First-principles data

At the r²SCAN+rVV10 level, SnCs2Br4Cl2 (C2/m) shows an electron mass (along b) of 0.42 m_e, an electron mass (along a) of 0.54 m_e and an electron mass (along c) of 3.0 m_e.
According to r2SCAN, La6SbO12 (R-3) has a volume of 16.2 Å³/atom.
At the r2SCAN level, V2Bi3TlO10 (P1) shows an electrons per atom (filled shells, Bi 6p) of 1.3, a band centre from the valence band top (filled shells, Bi 6p) of -3.88 eV, an electrons per atom (filled shells, V 3d) of 3.0, a band centre from the valence band top (filled shells, V 3d) of -3.59 eV, an electrons per atom (filled shells, O 2p) of 4.9 and a band centre from the valence band top (filled shells, O 2p) of -2.70 eV.
According to r2SCAN, AuZr2O (Cmcm) has a permittivity at 633 nm (ε1) of -3.0 and a permittivity at 633 nm (ε2) of 22.
At the r2SCAN level, Mn3Al9Si (P63/mmc) shows a magnetisation of 0.33 T and a spin polarisation at Fermi level of -4 %.
According to r2SCAN, RuCePO (P4/nmm) has a permittivity at 633 nm (ε1) of 2.9 and a permittivity at 633 nm (ε2) of 12.
At the r2SCAN level, Ti2NiAg2Se6 (P-31m) shows a mean electron effective mass of 1.60 m_e.
At the r²SCAN+rVV10 level, RhCs2Se2 (Immm) shows a magnetisation of 0.074 T and a spin polarisation at Fermi level of -77 %.
At the r2SCAN level, Ba6Sr5Mg (Immm) shows a resistivity times mean free path along worst axis of 117 ×10⁻¹⁶ Ω m² and a spin polarisation of current of -10 %.
According to HSE06, Ba3GeI2 (Fddd) has a calculated band gap of 0.57 eV.
At the r2SCAN level, In2AuCa3 (P4/mmm) shows an interband ε2 (0.5 eV) of 50, an interband ε2 (0.75 eV) of 31, an interband ε2 (1 eV) of 15, an interband ε2 (1.25 eV) of 11, an interband ε2 (1.5 eV) of 12 and an interband ε2 (2 eV) of 6.7.
According to r2SCAN, Pt7ZrSr2Ge3 (I-4m2) has a unscreened plasma energy of free electrons of 2.93 eV, a least unscreened plasma energy over polarisations of 1.51 eV, a lowest plasmon of 13.62 eV, a sunlight absorbed by an opaque piece of 44 %, a daylight through a 10 nm film of 20 % and a width of hyperbolic range of 0.00 eV.